First-principles data

[MS1] tetragonal Sn2BeMgP4 (I-4): E_f = -0.31 eV/atom
[vdW-DF3-opt2] tetragonal Pd3W2Nb (P4/mmm): E_f = -0.06 eV/atom
[RPA@r2SCAN] rhombohedral IrNaS2 (R-3m): E_f = -0.89 eV/atom
[DFT-HSE06] rhombohedral PbAlBHfSe6 (R3): E_f = -0.73 eV/atom
[DFT-PBEsol] NaCd2GaSe4 (Pmn21): E_f = -0.68 eV/atom
[DFT-PBEsol] cubic MoBaO3: E_f = -2.52 eV/atom [observed: formation enthalpy -1234 kJ/mol]
[DFT-r2SCAN] tetragonal ordered Mg0.4Zn0.6O (I-4m2): E_f = -2.15 eV/atom
[OFR2] monoclinic GaAl3In2P4Sb2 (Cm) (remark: doubtful: it includes the strain energy of another functional's geometry): E_f = -0.31 eV/atom
[RPA@r2SCAN] Hf2CN4 (P-3m1): E_f = -1.12 eV/atom
[DFT-r2SCAN] trigonal BaTeWO6 (P3): E_f = -2.21 eV/atom
[vdW-DF3-opt2] MgTi2Mo (P4/mmm): E_f = -0.02 eV/atom
[DFT-PBEsol] monoclinic Zn3SrBa2O6 (C2): E_f = -2.11 eV/atom
[DFT (LDA)] rhombohedral La2O3 (R-3c): E_f = -3.73 eV/atom [observed: La2O3 (hexagonal, P-3m1): formation enthalpy -428.7 kcal/mol (298.15 K)]
[r2SCAN+D3(BJ)-ATM] tetragonal ZrNa2Cl6 (I4/m): E_f = -2.13 eV/atom [observed: ZrNa2Cl6 (P-3m1): formation enthalpy -1835 kJ/mol (298 K)]
[MS2] half-Heusler SnAlLi: E_f = -0.22 eV/atom
[RPA@r2SCAN] cubic SnSrBa (F-43m): E_f = -0.68 eV/atom
[DFT-HSE06] orthorhombic NbTi2 (Cmcm): E_f = 0.11 eV/atom
[DFT-HSE06] orthorhombic Ni8Co2FeMn (Fmm2) (remark: doubtful: the cell isn't fully relaxed): E_f = -0.19 eV/atom
[r2SCAN+rVV10] rhombohedral Cu3Li2KP2 (R-3m): E_f = -0.43 eV/atom
[r2SCAN+D3(BJ)-ATM] ScGaAl2N4 (P3m1): E_f = -1.41 eV/atom
[DFT-PBEsol] rhombohedral ordered Mg0.5Cd0.25Zn0.25S (R3m): E_f = -1.01 eV/atom
[PET-MAD-S 1.6 (machine-learned potential)] hexagonal Cu6WTi2 (P6/mmm): E_f = 0.03 eV/atom
[WC] tetragonal ordered PbS0.25Se0.5Te0.25 (P4mm) (remark: doubtful: it includes the strain energy of another functional's geometry): E_f = -0.46 eV/atom
[DFT-r2SCAN] Na2HgBr3Cl (Amm2): E_f = -1.40 eV/atom
[MS2] IrAg3 (Pm-3m): E_f = 0.44 eV/atom
[DFT-r2SCAN] tetragonal Ni2MoHfGe4 (P4mm): E_f = -0.30 eV/atom
[DFT-PBEsol] rhombohedral ZnMg6S2Se5 (R3m): E_f = -1.18 eV/atom
[MS0] rhombohedral Zn2HgS3 (R3m): E_f = -0.56 eV/atom
[DFT (LDA)] Ca10MgCd (I4/mmm) (remark: doubtful: it includes the strain energy of another functional's geometry): E_f = -0.07 eV/atom
[PET-OMAD-S (machine-learned potential)] Y3Mg2In (P4/mmm): E_f = -0.27 eV/atom
[DFT-HSE06] orthorhombic W5NbTa2 (Pmm2): E_f = 0.10 eV/atom
[PET-OMat-S (machine-learned potential)] orthorhombic W2MoZr3Si3 (Amm2): E_f = -0.59 eV/atom